{"formula": "Zr on a Hf site at the (101) twin boundary of monoclinic HfO2", "case": "substituting for Hf 3.5 Å from the boundary plane, charge state 0, 1 solute per 0.82 nm²", "xc": "DFT-r2SCAN", "remark": "not checked against measurements", "segregation energy from substitutional solution in the HfO2 bulk (negative when the solute is bound) [eV]": -0.02}